Calculated properties

| crystal | space group | method | result |
|---|---|---|---|
| TaWO4 | Cmmm | GGA-PBE | frequency of the lowest Γ-point optical mode (negative values denote imaginary frequencies) 124.1 1/cm |
| TaAs2 | I4/mmm | PET-MAD-S 1.6 (machine-learned potential) | cell volume per atom 16.7 Å³/atom |